DD-PBE0 on HSE06 geometries gives the C–F complex (C_O–F_O) in monoclinic zirconia [P21/c] (charge 0, spin 1/2, on the O site with 4 Zr at a mean 2.21 Å and the O site with 3 Zr at a mean 2.09 Å, about C1 symmetry, nucleus: F with 3 Zr at 2.12 to 2.35 Å, part of the defect, 2.64 Å from the atom with the most spin) (remark: this charge is never the stable one) an isotropic ¹⁹F hyperfine coupling a of -9.89 MHz, an axial ¹⁹F hyperfine coupling b (A∥ = a + 2b) of 4.36 MHz and a net spin on the atom (in its Voronoi cell) of 0.001 electrons.
HSE06 predicts that F on the O site in tetragonal zirconium silicate [I41/amd] (charge 0, spin 1/2, about Cs symmetry, nucleus: F with 1 Si at 1.65 Å and 1 Zr at 2.28 Å, part of the defect, 2.83 Å from the atom with the most spin) (remark: this charge is never the stable one; in a test radical the isotropic part was over 25% off the all-electron value) has an isotropic ¹⁹F hyperfine coupling a of 540 MHz and an axial ¹⁹F hyperfine coupling b (A∥ = a + 2b) of 27.5 MHz.
HSE06 gives the F–P complex (F_C–P_C) in 4H-silicon carbide [P63mc] (4H polytype, charge +1, spin 1/2, on the quasi-cubic site of C and the quasi-cubic site of C, about C1 symmetry, nucleus: F with 1 Si at 1.63 Å, part of the defect, 2.23 Å from the atom with the most spin) (remark: in a test radical the isotropic part was over 25% off the all-electron value) an isotropic ¹⁹F hyperfine coupling a of 530 MHz and an axial ¹⁹F hyperfine coupling b (A∥ = a + 2b) of 51.5 MHz.
HSE06 predicts that F on O's site next to N on O's site in HfZrO4 [Pc] (polar orthorhombic phase, Hf and Zr in alternate (001) planes, charge -1, spin 1/2, on the O site with 1 Hf and 2 Zr at a mean 2.11 Å and the O site with 2 Hf and 2 Zr at a mean 2.19 Å, about C1 symmetry, nucleus: F with 2 Zr at 2.17 to 2.33 Å and 1 Hf at 2.25 Å, part of the defect, 2.17 Å from the atom with the most spin) (remark: in a test radical the isotropic part was over 25% off the all-electron value) has an isotropic ¹⁹F hyperfine coupling a of -3.74 MHz and an axial ¹⁹F hyperfine coupling b (A∥ = a + 2b) of 8.83 MHz.